Calculated properties

When orthorhombic PtRhV (Cmcm) is calculated with r2SCAN meta-GGA, the bare conduction-electron plasma energy Ep is 4.77 eV, the lowest principal unscreened plasma frequency is 2.94 eV, the lowest plasmon frequency is 10.58 eV, the total solar absorptance of an opaque surface is 34 %, the luminous transmittance T_lum for a 10 nm thin film is 9 % and the width of the hyperbolic frequency range is 0.00 eV.
When PdAu6Al2 (C2/m) is calculated with r2SCAN meta-GGA, the bare conduction-electron plasma energy Ep is 6.31 eV, the lowest principal unscreened plasma frequency is 5.67 eV, the localized surface plasmon resonance quality factor −ε1/ε2 at 633 nm is 1.1, the total solar absorptance of an opaque surface is 28 %, the luminous transmittance T_lum for a 10 nm thin film is 36 % and the width of the hyperbolic frequency range is 0.00 eV.
When hexagonal ZnPdEr (P-62m) is calculated with r2SCAN meta-GGA, the bare conduction-electron plasma energy Ep is 3.97 eV, the lowest principal unscreened plasma frequency is 3.38 eV, the lowest plasmon frequency is 12.93 eV, the localized surface plasmon resonance quality factor −ε1/ε2 at 633 nm is 0.67, the total solar absorptance of an opaque surface is 35 % and the luminous transmittance T_lum for a 10 nm thin film is 38 %.
When tetragonal Zr2C (P42/mnm) is calculated with r2SCAN meta-GGA, the bare conduction-electron plasma energy Ep is 3.96 eV, the lowest principal unscreened plasma frequency is 3.74 eV, the lowest plasmon frequency is 16.92 eV, the total solar absorptance of an opaque surface is 53 %, the luminous transmittance T_lum for a 10 nm thin film is 36 % and the width of the hyperbolic frequency range is 0.00 eV.